Calculated properties

Q: What does r²SCAN+D3(BJ) give for TaNbI6Br2 (space group C2)?
A: The electron effective mass is 1.54 m_e.

Q: What does WC give for monoclinic lithium yttrium ruthenium oxide (LiY$_2$RuO$_6$) (space group C2/m, no. 12) (under an applied pressure of 10 GPa)?
A: The net magnetization is 0.30 μB per atom.

Q: What does MACE-MPA-0 (machine-learned potential) give for monoclinic silver gold cadmium antimonide (Ag$_7$AuCd$_2$Sb) (space group Cm, no. 8)?
A: The K$_0$ is 74 GPa.

Q: What does PBEsol give for tetragonal Y-Au-Zn compound Y$_4$Au$_3$Zn (space group P4/mmm, no. 123)?
A: The K$_0$ is 87 GPa.

Task: estimate the MACE-MPA-0 (machine-learned potential) result for La2NiCuGe2 (space group P-6m2).
Answer: single-crystal elastic constant C44 24.71 GPa, Hill-averaged Poisson ratio 0.331, longitudinal sound speed in the polycrystalline material 3.812 km s⁻¹, speed of sound (shear waves, polycrystal) 1.918 km s⁻¹ and Debye temperature from elastic constants 228.4 K

Q: What does r2SCAN give for tetragonal lutetium nickel silicide (LuNiSi) (space group I4$_1$md, no. 109) (using the CeNiSi cell parameters)?
A: The density of electronic states g(E) within roughly 0.2 eV on either side of the Fermi level is 0.601 states/eV per atom, the Hill shear modulus is 45.12 GPa, the modulus of elasticity (Hill average) is 114.5 GPa, the single-crystal elastic constant C11 is 140.9 GPa, the single-crystal elastic constant C12 is 37.42 GPa and the single-crystal elastic constant C13 is 58.77 GPa.

Q: What does MACE-MPA-0 (machine-learned potential) give for cubic Sc-Ni-Zn compound ScNi$_4$Zn (space group F-43m, no. 216) (remark: without LO-TO splitting)?
A: The highest Γ-point phonon frequency is 316 cm^-1.

Task: estimate the N12-SX result for 1T-SnSe$_2$ ((10-10) plane strained biaxially by +0.75%).
Answer: computed band gap 1.39 eV
In experiments on unstrained SnSe2 (P-3m1), the band gap is 1.05 eV (approximate value).

Task: estimate the r2SCAN result for cubic Ba-Ag-Sn compound BaAg$_4$Sn (space group F-43m, no. 216).
Answer: heat of formation -0.20 eV atom⁻¹

Q: What does vdW-DF-C09 give for monoclinic tantalum molybdenum rhenium selenide (TaMoReSe$_6$) (space group Cm, no. 8)?
A: The directionally averaged hole effective mass (harmonic mean) is 1.134 m_e.

Task: estimate the RPA@r²SCAN result for InScB2N4 (space group P3m1).
Answer: heat of formation -0.32 eV atom⁻¹

Q: What does optB88-vdW give for monoclinic zirconium molybdenum selenide (ZrMoSe$_4$) (space group Cm, no. 8) (using the TiMoSe$_4$ cell parameters)?
A: The density of electronic states g(E) within roughly 0.2 eV on either side of the Fermi level is 0.494 states/eV per atom.

Q: What does TPSS give for SrZrTeO6 (space group P312)?
A: The volume per atom is 15.3 Å³ per atom.

Task: estimate the PBEsol result for orthorhombic zirconium hafnium oxide (Zr$_3$HfO$_8$) (space group Pmm2, no. 25).
Answer: maximum first-shell Hf–neighbour separation r$_{max}$ 2.062 angstrom

Q: What does SevenNet-l3i5 (machine-learned potential) give for RuCsO3 (space group R-3m)?
A: The volume per atom is 17.5 Å³ per atom.

Task: estimate the HSE06 result for rhombohedral nickel cobalt hafnium oxide (NiCo$_2$HfO$_6$) (space group R3, no. 146) ((0001) biaxial strain, ε$_∥$ = +2.4%, ε$_⊥$ = 0).
Answer: highest spin magnetic moment among all atomic sites 1.732 μ_B

Task: estimate the r2SCAN result for Zr2Au4Ga3 (space group C2/m).
Answer: computed band gap 0.00 eV

Task: estimate the r2SCAN result for tetragonal scandium chromium oxide (ScCrO$_4$) (space group I4$_1$/amd, no. 141) (ferromagnetic order).
Answer: density of electronic states g(E) within roughly 0.4 eV on either side of the Fermi level 0.323 states/eV per atom, electron spin polarization in an energy window around E$_F$ 99.81 % and highest spin magnetic moment among all atomic sites 1.025 μ_B

Task: estimate the optPBE-vdW result for tetragonal Sr-Zn-Ga-Sn compound Sr$_2$Zn$_4$Ga$_3$Sn (space group P-4m2, no. 115) ((110) plane strained biaxially by -2.4%).
Answer: density of electronic states g(E) within roughly 0.2 eV on either side of the Fermi level 0.358 states/eV per atom

Task: estimate the PET-OMat-S (machine-learned potential) result for orthorhombic Ga5 N1 P4 (space group Imm2, no. 44).
Answer: volume per atom 18.8 Å³ per atom

Q: What does MGGAC give for monoclinic Nb-Co compound Nb$_2$Co$_7$ (space group C2/m, no. 12) ((100) plane strained biaxially by +1.6%)?
A: The density of electronic states g(E) within roughly 0.2 eV on either side of the Fermi level is 0.877 states/eV per atom, the electron spin polarization in an energy window around E$_F$ is -38.78 % and the highest spin magnetic moment among all atomic sites is 1.695 μ_B.

Task: estimate the HSE06 result for monoclinic Cr2 Nb1 S1 Se5 (space group Cm, no. 8) (+1% [010] uniaxial strain, lateral dimensions fixed).
Answer: computed band gap 0.00 eV

Q: What does r2SCAN give for monoclinic Ba-Ag-Ni-Al compound BaAgNiAl$_5$ (space group C2/m, no. 12)?
A: The minimum first-shell distance around Ni is 2.306 angstrom and the maximum first-shell Ni–neighbour separation r$_{max}$ is 2.518 angstrom.

Q: What does r2SCAN give for M-type LuTaO$_4$ ((001) plane strained biaxially by +1%)?
A: The directionally averaged hole effective mass (harmonic mean) is 1.829 m_e, the strain energy is 1.395 meV per atom and the average in-plane stress (tensile positive) is 2.446 GPa.